Calculations on a surface Ir atom (bonded to H, O and 9 Ir; 1.2 Å below the adsorbate-free surface's top heavy atom; one of 2 alike) beside reacted trisilylamine (split into H4NSi3 (on Ir and O) and 5 × H (on Ir)) on Ir(111) surface with a 1/4 ML (2×2) oxygen overlayer in fcc hollow sites (surface coverage 0.98 nm⁻²) with r²SCAN+rVV10 (remark: other products may be lower) yield a bond length Ir-H of 1.79 Å, a bond length Ir-O of 2.06 Å, a shortest bond length Ir-Ir of 2.70 Å and a longest bond length Ir-Ir of 2.74 Å.